First-principles data

We ran DFT (r2SCAN) on Al2AsP [Pm, No. 6] and found that its average electron effective mass is 0.32 m0.
We ran optB88-vdW on 1T-hafnium(IV) selenide [P-3m1, No. 164] and found that its Voigt–Reuss–Hill shear modulus is 22.44 GPa, its Young's modulus E in the Hill approximation is 55.15 GPa, its C11 is 117.3 GPa, its C12 is 24.29 GPa and its C13 is 9.20 GPa.
When Hf2ZrTiN4 [Cm] is calculated with DFT (PBE), the average DOS within approximately ±0.2 eV of the Fermi level is 0.381 states/eV per atom.
We ran DFT (PBEsol) on BaO6SrTa2 [P4/mmm, No. 123] (remark: doubtful: it includes the strain energy of another functional's geometry) and found that its formation energy is -3.04 eV per atom.
When InN2Sc [P3m1, No. 156] is calculated with hybrid DFT (HSE06), the calculated band gap is 2.51 eV.
When BaTaS3 [P63/mmc] is calculated with revPBE, the compression modulus is 46 GPa.
We ran MACE-MPA-0 (machine-learned potential) on GeNiPt3Si3 [Pm, No. 6] (+2% [100] uniaxial strain) and found that its strain energy E_s is 2.698 meV per atom and its σ_uniaxial (tensile > 0) is 2.821 GPa.
When Fe2MnNi [C2/m, No. 12] ((001) in-plane biaxial strain of +2%, no out-of-plane cell relaxation) is calculated with DFT (PBEsol) (remark: doubtful), the calculated band gap is 0.00 eV.
We ran DFT (PBE) on MgSi2 [R-3m, No. 166] (+1.6% [0001] uniaxial strain, lateral dimensions fixed) and found that its calculated band gap is 0.00 eV.
When Al4InN5 [R-3m, No. 166] is calculated with DFT (PBEsol), the harmonic mean of the directional hole effective masses is 0.644 m0.
When PbSi6C7 [I-4m2] is calculated with PET-OMat-S (machine-learned potential), the C44 is 176.0 GPa, the Voigt-Reuss-Hill Poisson ratio ν_VRH is 0.180, the longitudinal acoustic velocity (polycrystalline average) is 8.994 km/s, the polycrystalline transverse sound velocity is 5.616 km/s and the Debye temperature from elastic constants is 817.6 K.
When Te3V2 [R-3, No. 148] (+1% (0001) biaxial strain) is calculated with DFT (PBE), the a-axis lattice constant is 6.923 Å, the lattice parameter c is 18.30 Å, the crystallographic density D_x is 6.357 g/cm^3, the average nearest-neighbor distance is 2.761 Å, the minimum first-shell coordination distance d_min of V is 2.759 Å and the distance from V to its farthest first-shell neighbor is 3.065 Å.
When silicon(IV) oxide [C222_1, No. 20] is calculated with DFT (r2SCAN), the distance from Si to its farthest first-shell neighbor is 1.614 Å.
When tetragonal strontium zirconium trioxide is calculated with DFT (PBEsol), the energy difference ΔE with respect to the Pnma phase is 11.35 meV per atom.
When As2LaRh2 [P4/nmm, No. 129] ((001) in-plane biaxial strain of +1.5%, no out-of-plane cell relaxation) is calculated with DFT (r2SCAN), the average nearest-neighbor distance is 2.657 Å, the minimum first-shell coordination distance d_min of As is 2.475 Å and the distance from As to its farthest first-shell neighbor is 2.574 Å.
We ran WC on Pb2ZrHfO6 [R3m] (-0.8% uniaxial strain along [0001]) and found that its calculated band gap is 2.94 eV.